Calculations on Ni<sub>2</sub>MnCl<sub>6</sub> (#162) with r²SCAN+rVV10 yield a largest local moment of 4.41 μB, a saturation magnetisation μ_0M_s of 0.00 T and an energy advantage of parallel spin alignment over the best alternative arrangement of -3 meV per magnetic atom. Calculations on Cs<sub>7</sub>Fe<sub>4</sub>As<sub>4</sub>I<sub>5</sub> (#123) with r²SCAN yield a largest local moment of 3.00 μB, a saturation magnetisation μ_0M_s of 0.00 T, a modulus of the electron spin polarization P(E<sub>F</sub>) of 0.0 % and an energy advantage of parallel spin alignment over the best alternative arrangement of -308 meV per magnetic atom. With r²SCAN, we obtain for KDy<sub>2</sub>NiO<sub>5</sub> (#62) (remark: 4f moments left out; the magnetic order is undecided) a largest local moment of 0.75 μB, a saturation magnetisation μ_0M_s of 0.10 T and an energy advantage of parallel spin alignment over the best alternative arrangement of 0.0 meV per magnetic atom. Calculations on BeFe<sub>2</sub>(SO<sub>4</sub>)F<sub>4</sub> (#38) with r²SCAN+U yield a largest local moment of 3.42 μB, a saturation magnetisation μ_0M_s of 0.00 T and an energy advantage of parallel spin alignment over the best alternative arrangement of -3 meV per magnetic atom. As measured, MnPt3 (Pm-3m) has an ordered moment of 3.64 μB (Cu3Au type, for Mn) and a saturation magnetisation of 0.5 T (AuCu3 type, 293 K). Calculations on L12 MnPt3 (Pm-3m) with r²SCAN yield a largest local moment of 4.06 μB, a saturation magnetisation μ_0M_s of 0.89 T, a modulus of the electron spin polarization P(E<sub>F</sub>) of 22 % and an energy advantage of parallel spin alignment over the best alternative arrangement of 29.5 meV per magnetic atom. Calculations on RbRu<sub>2</sub>O<sub>5</sub>F (#119) with r²SCAN yield a largest local moment of 1.16 μB, a saturation magnetisation μ_0M_s of 0.00 T and an energy advantage of parallel spin alignment over the best alternative arrangement of -185 meV per magnetic atom. With r²SCAN+U, we obtain for Mn<sub>5</sub>Cl<sub>12</sub> (#2) (remark: the magnetic order is undecided) a largest local moment of 4.32 μB, a saturation magnetisation μ_0M_s of 0.68 T, a modulus of the electron spin polarization P(E<sub>F</sub>) of 100 % and an energy advantage of parallel spin alignment over the best alternative arrangement of 2 meV per magnetic atom. With r²SCAN+U, we obtain for LiFe<sub>2</sub>WO<sub>6</sub> (#43) a largest local moment of 3.94 μB and an energy advantage of parallel spin alignment over the best alternative arrangement of -14.3 meV per magnetic atom. Calculations on CuNi2Cl7 (P2/c) with r²SCAN yield a largest local moment of 1.59 μB, a saturation magnetisation μ_0M_s of 0.09 T and an energy advantage of parallel spin alignment over the best alternative arrangement of -4 meV per magnetic atom. With r²SCAN, we obtain for VW<sub>3</sub>C<sub>4</sub> (#160) a largest local moment of 0.62 μB, a saturation magnetisation μ_0M_s of 0.11 T, a modulus of the electron spin polarization P(E<sub>F</sub>) of 63 % and an energy advantage of parallel spin alignment over the best alternative arrangement of 4 meV per magnetic atom. Measurements on CuFe2O4 (phase not stated) find a saturation magnetisation of 0.17 T (298 K). Calculations on CuFe2O4 (R3m) with r²SCAN (remark: the magnetic order is undecided) yield a largest local moment of 3.80 μB, a saturation magnetisation μ_0M_s of 0.00 T and a modulus of the electron spin polarization P(E<sub>F</sub>) of 0.0 %. Calculations on GdMgAu2 (P4/mmm) with PBE yield a largest local moment of 6.98 μB, a saturation magnetisation μ_0M_s of 0.00 T, a modulus of the electron spin polarization P(E<sub>F</sub>) of 0.0 % and an energy advantage of parallel spin alignment over the best alternative arrangement of -0.3 meV per magnetic atom.